First-principles data

DFT-HSE06 gives a gallium vacancy near the interface of SiO$_{2}$ with the two polar faces of Al$_{0.25}$Ga$_{0.75}$N (3.2 Å into the Al0.25Ga0.75N from interface 1, the metal face, (0001), of Al0.25Ga0.75N against SiO2, at a site bonded to 4 N) (remark: one site in one model; not converged with the cell's size; this method missed its lab check) a vertical CTL from q = -2 to q = -3 with respect to the Al$_{0.25}$Ga$_{0.75}$N VBM of 3.79 eV, a relaxation energy after the vertical transition from charge -2 to -3 of 0.93 eV, a vertical CTL from q = -3 to q = -2 with respect to the Al$_{0.25}$Ga$_{0.75}$N VBM of 2.05 eV, a relaxation energy after the vertical transition from charge -3 to -2 of 0.81 eV and a 1D configuration coordinate offset ΔQ, charge states -2/-3 of 2.6 amu^½ Å.
DFT-HSE06 predicts that V_N near the Al$_{2}$O$_{3}$/Al$_{0.25}$Ga$_{0.75}$N(0001) interface (3.5 Å into the Al0.25Ga0.75N from interface 2, the N face, (000-1), of Al0.25Ga0.75N against Al2O3, at a site bonded to 4 Ga) (remark: one site in one model; a metastable level; this method missed its lab check) has a vertical CTL from q = 0 to q = -1 with respect to the Al$_{0.25}$Ga$_{0.75}$N VBM of 4.14 eV, a relaxation energy after the vertical transition from charge 0 to -1 of 0.82 eV, a vertical CTL from q = -1 to q = 0 with respect to the Al$_{0.25}$Ga$_{0.75}$N VBM of 2.47 eV, a relaxation energy after the vertical transition from charge -1 to 0 of 0.84 eV and a 1D configuration coordinate offset ΔQ, charge states 0/-1 of 2.9 amu^½ Å.